Ni3Cu (Pm-3m) / DFT-r2SCAN / volumetric mass density: 9.30 g cm⁻³ / energy relative to competing phases: 54 meV/atom / cohesive energy E<sub>c</sub>: 4.41 eV atom⁻¹ / electronic DOS g(E<sub>F</sub>): 0.83 per eV per atom
Hg<sub>2</sub>RhTaO<sub>6</sub> (No. 5) / DFT-r2SCAN / volumetric mass density: 9.25 g cm⁻³ / cohesive energy E<sub>c</sub>: 4.49 eV atom⁻¹
HfTa<sub>3</sub>O<sub>6</sub> (No. 148), without spin polarization / DFT-PBE / volumetric mass density: 9.56 g cm⁻³ / cohesive energy E<sub>c</sub>: 7.59 eV atom⁻¹
PtTa<sub>2</sub>Se<sub>7</sub> (No. 12) / DFT-r2SCAN / volumetric mass density: 7.78 g cm⁻³ / energy relative to competing phases: 0 meV/atom / cohesive energy E<sub>c</sub>: 4.65 eV atom⁻¹ / electronic DOS g(E<sub>F</sub>): 0.10 per eV per atom
Re<sub>6</sub>Co<sub>6</sub>As (No. 166) / DFT-r2SCAN / volumetric mass density: 15.89 g cm⁻³ / cohesive energy E<sub>c</sub>: 5.78 eV atom⁻¹ / electronic DOS g(E<sub>F</sub>): 0.797 per eV per atom
Cs<sub>3</sub>NiO<sub>2</sub>(O<sub>2</sub>)<sub>2</sub> (No. 2) / r2SCAN+U / volumetric mass density: 4.06 g cm⁻³ / energy relative to competing phases: 23 meV/atom
Sr<sub>2</sub>PaP<sub>2</sub> (No. 166) / DFT-PBE / volumetric mass density: 4.98 g cm⁻³ / energy relative to competing phases: 78 meV/atom / cohesive energy E<sub>c</sub>: 4.43 eV atom⁻¹ / electronic DOS g(E<sub>F</sub>): 1.23 per eV per atom
EuAu<sub>2</sub>Si<sub>2</sub> (No. 139) / DFT-r2SCAN / volumetric mass density: 10.40 g cm⁻³ / energy relative to competing phases: -49 meV/atom / cohesive energy E<sub>c</sub>: 4.26 eV atom⁻¹ / electronic DOS g(E<sub>F</sub>): 0.50 per eV per atom
Fe<sub>7</sub>Al (No. 229) / DFT-r2SCAN / volumetric mass density: 7.28 g cm⁻³ / energy relative to competing phases: 6 meV/atom / cohesive energy E<sub>c</sub>: 4.63 eV atom⁻¹ / electronic DOS g(E<sub>F</sub>): 0.37 per eV per atom
Fr<sub>2</sub>PdBr<sub>4</sub> (No. 139) / r2SCAN+rVV10 / volumetric mass density: 4.82 g cm⁻³ / energy relative to competing phases: 27 meV/atom
KSnP (No. 186) / r2SCAN+rVV10 / volumetric mass density: 3.60 g cm⁻³ / energy relative to competing phases: -43 meV/atom / cohesive energy E<sub>c</sub>: 3.11 eV atom⁻¹
Sc2MgZn2 (P4/mbm) / DFT-PBE / volumetric mass density: 4.08 g cm⁻³ / energy relative to competing phases: 17 meV/atom / cohesive energy E<sub>c</sub>: 2.68 eV atom⁻¹ / electronic DOS g(E<sub>F</sub>): 0.70 per eV per atom
Pa<sub>3</sub>Ni<sub>2</sub> (No. 148) / DFT-r2SCAN / volumetric mass density: 13.65 g cm⁻³ / energy relative to competing phases: 75 meV/atom / cohesive energy E<sub>c</sub>: 5.87 eV atom⁻¹ / electronic DOS g(E<sub>F</sub>): 1.28 per eV per atom
RbFeF4 (P4/mmm) / DFT-r2SCAN / volumetric mass density: 3.74 g cm⁻³ / energy relative to competing phases: 14 meV/atom / cohesive energy E<sub>c</sub>: 4.29 eV atom⁻¹
La4Pt3Ge4 (C2/m) / DFT-r2SCAN / volumetric mass density: 9.45 g cm⁻³ / cohesive energy E<sub>c</sub>: 5.47 eV atom⁻¹ / electronic DOS g(E<sub>F</sub>): 0.457 per eV per atom
Heusler Ru<sub>2</sub>TaGa / DFT-PBE / volumetric mass density: 12.66 g cm⁻³ / energy relative to competing phases: -250 meV/atom / cohesive energy E<sub>c</sub>: 6.62 eV atom⁻¹ / electronic DOS g(E<sub>F</sub>): 0.04 per eV per atom
ordered Mg<sub>0.5</sub>Cd<sub>0.5</sub>Te<sub>0.25</sub>S<sub>0.75</sub> (No. 115) / r2SCAN+rVV10 / volumetric mass density: 4.00 g cm⁻³ / cohesive energy E<sub>c</sub>: 3.36 eV atom⁻¹
RaBaPo<sub>2</sub>Te<sub>2</sub> (No. 5) / r2SCAN+rVV10 / volumetric mass density: 6.92 g cm⁻³ / cohesive energy E<sub>c</sub>: 3.58 eV atom⁻¹
NaRhAs (I4/mmm) / DFT-r2SCAN / volumetric mass density: 5.93 g cm⁻³ / energy relative to competing phases: 63 meV/atom / cohesive energy E<sub>c</sub>: 3.66 eV atom⁻¹ / electronic DOS g(E<sub>F</sub>): 0.36 per eV per atom
RhCu<sub>2</sub> (No. 164), without spin polarization / DFT-r2SCAN / volumetric mass density: 10.25 g cm⁻³ / cohesive energy E<sub>c</sub>: 4.37 eV atom⁻¹ / electronic DOS g(E<sub>F</sub>): 0.677 per eV per atom
white tin (Sn), without spin polarization / DFT-r2SCAN / volumetric mass density: 7.15 g cm⁻³ / cohesive energy E<sub>c</sub>: 3.13 eV atom⁻¹ / electronic DOS g(E<sub>F</sub>): 0.44 per eV per atom; vs observed: Sn (I41/amd): cohesive energy = 3.13 eV per atom (0 K); Sn (β, I41/amd): density = 7298.4 kg/m³ (288 K)
SrSb<sub>2</sub> (No. 11) / r2SCAN+rVV10 / volumetric mass density: 5.76 g cm⁻³ / energy relative to competing phases: -9 meV/atom / cohesive energy E<sub>c</sub>: 3.33 eV atom⁻¹ / electronic DOS g(E<sub>F</sub>): 0.03 per eV per atom
ThMnCoAs<sub>2</sub> (No. 139) / DFT-r2SCAN / volumetric mass density: 9.25 g cm⁻³ / energy relative to competing phases: 140 meV/atom / cohesive energy E<sub>c</sub>: 4.66 eV atom⁻¹ / electronic DOS g(E<sub>F</sub>): 0.32 per eV per atom
NaMnVO4 (Cc) / r2SCAN+U / volumetric mass density: 3.58 g cm⁻³ / energy relative to competing phases: 14 meV/atom